{"compound": "triclinic Li3AlAs2Mo2O14", "space_group": "P-1, No. 2", "method": "r2SCAN", "conduction-band effective mass [m_e]": 2.81}
{"compound": "AlPO4", "space_group": "P63mc", "system": "+2.4% biaxial strain in the (0001) plane", "method": "PBE", "conduction-band effective mass [m_e]": 0.58}
{"compound": "orthorhombic HfPbLi2Se4", "space_group": "Pmm2, No. 25", "system": "under 3 GPa", "method": "GLLB-SC", "remark": "doubtful", "conduction-band effective mass [m_e]": 0.49}
{"compound": "paraelectric NbLiO3", "system": "under 8 GPa", "method": "PBE", "conduction-band effective mass [m_e]": 0.60}
{"compound": "tetragonal SnZrSrPbO6", "space_group": "P4/mmm, No. 123", "method": "vdW-DF-C09", "conduction-band effective mass [m_e]": 0.39}
{"compound": "monoclinic In2Cd3GeO8", "space_group": "Cm, No. 8", "method": "PBE", "conduction-band effective mass [m_e]": 0.15}
{"compound": "cubic perovskite TiPbO3", "method": "PBEsol", "remark": "doubtful", "conduction-band effective mass [m_e]": 0.68}
{"compound": "AlAs", "system": "-1% (001) biaxial strain", "method": "PBEsol", "conduction-band effective mass [m_e]": 0.31, "experiment": "unstrained AlAs (F-43m): electron mass 0.35 m_e (density-of-states, approximate)"}
{"compound": "InTe", "system": "sheet", "method": "PBE+D4", "conduction-band effective mass [m_e]": 0.14}
{"compound": "orthorhombic AlInAsP", "space_group": "Pmm2, No. 25", "system": "-1% (001) biaxial strain", "method": "PBEsol", "conduction-band effective mass [m_e]": 0.30}
{"compound": "tetragonal Sn2PbCaO6", "space_group": "P4/mmm, No. 123", "method": "PBE", "conduction-band effective mass [m_e]": 0.23}
{"compound": "InAl3N4", "space_group": "P3m1", "system": "at 8 GPa", "method": "LDA", "conduction-band effective mass [m_e]": 0.30}
{"compound": "orthorhombic Sb2CO5", "space_group": "Imm2, No. 44", "system": "under 1.5 GPa", "method": "PBE+D3(BJ)", "conduction-band effective mass [m_e]": 0.56}
{"compound": "trigonal YSc2N3", "space_group": "P-3m1, No. 164", "method": "mBJ", "conduction-band effective mass [m_e]": 0.32}
{"compound": "alpha-AlF3", "system": "lattice parameters set to GaF3 values", "method": "optB88-vdW", "conduction-band effective mass [m_e]": 1.02}
{"compound": "monoclinic PdLaKO3", "space_group": "C2/m, No. 12", "system": "+1.6% (010) biaxial strain", "method": "PBE", "remark": "doubtful", "conduction-band effective mass [m_e]": 0.45}